DFT results

Hf2N3Ru in I4/mmm was studied in SevenNet-l3i5 (machine-learned potential), where its ΔEf equals -1.07 eV per atom.
Rb2CaMgBi2 in P-4m2 was studied in DFT (PBEsol), where its single-crystal elastic constant C13 equals 11.62 GPa, its single-crystal elastic constant C33 equals 28.62 GPa, its single-crystal elastic constant C44 equals 7.52 GPa, its ν (Hill average) equals 0.260, its longitudinal wave velocity of the polycrystalline aggregate equals 2.646 km s⁻¹ and its S-wave velocity of the polycrystalline material equals 1.506 km s⁻¹.
Ag3RuSc4 in P4/mmm was studied in DFT-LDA, where its computed band-gap energy equals 0.00 eV.
Cd3Se4Sn in I-42m (+2% [100] uniaxial strain, lateral dimensions fixed) was studied in HSEsol, where its computed direct band gap equals 2.071 eV, its energy relative to the unstrained structure equals 2.202 meV atom⁻¹ and its longitudinal stress in uniaxial tension (+) or compression (−) equals 1.158 GPa.
Within HSE06 hybrid DFT, GaAl2As3 in I-4m2 (-2% uniaxial strain along [001]) is found to have a computed band-gap energy of 1.92 eV.
HfSe6SnZr in R3 was studied in r2SCAN+D3(BJ), where its ΔEf equals -1.13 eV per atom.
Ge2TaTiV2 in P4mm was studied in r2SCAN meta-GGA, where its electron-phonon resistivity at 300 K equals 24.3 μΩ·cm.
Within r2SCAN meta-GGA, Ag3F7Ti in R3m (under uniaxial strain of -1% in the [11-20] direction) is found to have a cell volume per atom of 13.2 Å³ per atom.
Co3MgMn6O16 in P3m1 was studied in BEEF-vdW (remark: not the ground state), where its net spin moment equals 0.88 μB/atom.
Ge3SiTa2 in C2 was studied in MACE-MPA-0 (machine-learned potential), where its Voigt–Reuss–Hill shear modulus equals 119.2 GPa, its Young's modulus (Voigt–Reuss–Hill average) equals 296.6 GPa, its ν (Hill average) equals 0.244, its longitudinal wave velocity of the polycrystalline aggregate equals 5.747 km s⁻¹, its S-wave velocity of the polycrystalline material equals 3.345 km s⁻¹ and its Debye temperature (elastic) equals 440.4 K.
MoN2 (molybdenum dinitride) in P63/mmc was studied in PBEsol+DMFT, where its largest screened d-shell local moment in the paramagnetic phase equals 0.063 μB and its maximum short-time (τ = 0) d-shell moment equals 1.666 μB.
Lu3O7Ta in C2221 (same cell size and shape as La3TaO7) was studied in DD-PBE0, where its computed direct band gap equals 5.706 eV.
CdHg2S3 in Imm2 was studied in PET-OMat-S (machine-learned potential), where its lowest zone-centre optic mode frequency (negative when imaginary) equals 28.15 cm⁻¹, its directionally averaged lattice thermal conductivity κL at 300 K equals 1.276 W/m-K and its average κL at 300 K (isotopically pure) equals 1.284 W/m-K.
Y4ZrSc3P4 in C2/m was studied in MACE-MPA-0 (machine-learned potential), where its cell volume per atom equals 20.7 Å³ per atom.
Within vdW-DF3-opt1, Ag2HgS4Sn in I-42m is found to have a cell volume per atom of 24.2 Å³ per atom.
Within HSE12s, Mo2S5Te3Ti2 in P3m1 (under uniaxial strain of +1.5% in the [1-100] direction) is found to have a density of states within about 0.4 eV of the Fermi energy of 0.210 states/eV per atom.
Within PET-OMAD-S (machine-learned potential), CaPSY in R3m is found to have a single-crystal elastic constant C44 of 53.37 GPa, a ν (Hill average) of 0.221, a longitudinal wave velocity of the polycrystalline aggregate of 6.003 km s⁻¹, a S-wave velocity of the polycrystalline material of 3.591 km s⁻¹ and a Debye temperature (elastic) of 419.3 K.
Within AK13, CaMg2S3 in P-3m1 is found to have a hole conductivity effective mass (directional harmonic mean) of 0.749 m₀.
InY3Zn2 in P4/mmm was studied in SevenNet-0 (machine-learned potential), where its single-crystal elastic constant C44 equals 19.00 GPa, its ν (Hill average) equals 0.375, its longitudinal wave velocity of the polycrystalline aggregate equals 3.805 km s⁻¹, its S-wave velocity of the polycrystalline material equals 1.701 km s⁻¹ and its Debye temperature (elastic) equals 197.6 K.
Ge2Mo5Si3 in P4/mmm was studied in r2SCAN+rVV10, where its density of states within about 0.2 eV of the Fermi energy equals 0.933 states/eV per atom.
Nb5Ni in Cmmm was studied in r2SCAN meta-GGA, where its maximum first-shell bond length around nickel equals 3.304 angstrom.
Within PET-OMat-S (machine-learned potential), Si3Sn in Pmmn is found to have a cell volume per atom of 23.8 Å³ per atom.
Within LAK, WGeSi in F222 is found to have a cell volume per atom of 14.4 Å³ per atom.
HfSe2Te2Ti in P2/m (under uniaxial strain of +1% in the [010] direction) was studied in rVV10, where its density of states within about 0.2 eV of the Fermi energy equals 0.314 states/eV per atom, its energy relative to the unstrained structure equals 0.436 meV atom⁻¹ and its longitudinal stress in uniaxial tension (+) or compression (−) equals 0.516 GPa.